NbCdGa₂ (space group P4/mmm); PBEsol; mean density of states in a window of roughly ±0.2 eV centred on E_F 0.661 states/eV per atom; ⟨v_F⟩ 4.173 10⁵ m/s